BaCd2PAs (P4mm) was studied in DFT-PBEsol, where its elastic constant C11 equals 87.85 GPa, its elastic constant C12 equals 16.50 GPa, its elastic constant C13 equals 28.50 GPa, its elastic constant C33 equals 68.27 GPa and its elastic constant C44 equals -5.53 GPa.